First-principles data

Compound & Symmetry & Case & Method & Remark & Result \\
\hline
Ga2BaO4 & Cc & Al-on-Ga substitution (site 1 of 2), 1 out of 8 & DFT (r2SCAN) & - & computed largest gap near EF 3.646 eV; computed E_LUMO − E_HOMO 3.646 eV \\
Ga3InN3As & Cm & (010)-oriented surface, slab thickness = 5.2 Å & HISS & - & conduction band minimum below the vacuum level 4.24 eV \\
Nb2BAs & P6_3/mmc & - & DFT (PBEsol) & - & mean atomic volume 14.5 Å3/atom \\
Zr2TiGa2 & P4/mbm & (100) surface, 10.5 Å film & DFT (PBEsol) & - & workfunction 3.79 eV \\
Mo2SSe2Te & R3m & - & DFT-LDA & - & computed largest gap near EF 0.478 eV; computed E_LUMO − E_HOMO 0.478 eV \\
SnZrSe4 & Cmc2_1 & P-on-Se substitution (site 4 of 4), 1 out of 24 & r2SCAN+D3(BJ) & - & computed largest gap near EF 0.512 eV; computed E_LUMO − E_HOMO 0.000 eV \\
ZnGa2Se4 & P-42m & Bi substituting for Se, 1 in 16 & DFT (PBEsol) & doubtful: the moment doesn't fit the electron count, so bands are partly filled on this k-mesh & M_tot per cell 0.800 μ_B; largest on-site spin moment 0.188 μ_B \\
Bi2PtSe & R-3m & - & HISS & - & density of states within about 0.2 eV of the Fermi energy 0.427 states/eV per atom; average electron speed at the Fermi level 10.58 10⁵ m/s \\
Hf2S2SeTe & P1 & N-on-S substitution (site 2 of 4), 1 out of 8 & HSE06+D3(BJ) & - & density of states within about 0.4 eV of the Fermi energy 0.155 states/eV per atom \\
BiSnPt2 & P-6m2 & (11-20)-oriented surface, slab thickness = 10.6 Å & DFT (r2SCAN) & - & surface energy 0.83 J m-2 \\
AgCuGeS3 & P1 & - & TPSSh & - & computed band gap 1.02 eV \\
InNa3P2O8 & C2/m & Se-on-O substitution (site 3 of 3), 1 out of 24 & hybrid DFT (HSE06) & - & computed largest gap near EF 4.505 eV; computed E_LUMO − E_HOMO 4.505 eV \\
RuLaGe & P4/nmm & (100)-oriented surface, slab thickness = 12.9 Å & DFT (r2SCAN) & - & surface energy 1.18 J m-2 \\
MgMoSe4 & P2/c & - & hybrid DFT (HSE06) & doubtful: it includes the strain energy of another functional's geometry & enthalpy of formation -0.46 eV/atom \\
Sn3AlCa4 & I4/mcm & (101)-oriented surface, slab thickness = 13.3 Å & r2SCAN+SOC & - & workfunction 3.15 eV \\
IrRb2O2F4 & C2/m & (110)-oriented surface, slab thickness = 15.5 Å & DFT (PBEsol) & - & magnetic moment per atom 0.11 μ_B/atom \\
Mo6W5Ta & Immm & (001)-oriented surface, slab thickness = 20.1 Å & r2SCAN+SOC & doubtful & density of states within about 0.2 eV of the Fermi energy 0.550 states/eV per atom \\
CaAg2Ga2 & P4/nmm & neutral N interstitial, 30-atom cell, from the pure elements & hybrid DFT (HSE06) & doubtful: it includes the strain energy of another functional's geometry & defect formation enthalpy ΔHf 0.69 eV \\
rutile-type IrO2 & - & - & LAK & - & density of states within about 0.4 eV of the Fermi energy 0.497 states/eV per atom \\
UNa2O4 & Pbam & (100)-oriented surface, slab thickness = 11.4 Å & hybrid DFT (HSE06) & - & computed Eg (direct) 3.593 eV \\
Ruddlesden–Popper Sr3Ti2O7 & I4/mmm & Ag substituting for Ti, 10% Ag & DFT (PBEsol) & - & largest on-site spin moment 0.353 μ_B \\
RaAg2SnSe4 & I222 & (100) surface, 10.5 Å film & HISS & doubtful: it includes the strain energy of another functional's geometry & surface energy 0.35 J m-2 \\
KN3 & R-3m & (11-20) surface, 10.3 Å film & DFT (r2SCAN) & - & surface energy 0.19 J m-2 \\
Pb2SeTe & Pmm2 & neutral Te self-interstitial, 32-atom simulation cell & DFT (r2SCAN) & - & maximum host-atom displacement Δr_max 0.801 Å \\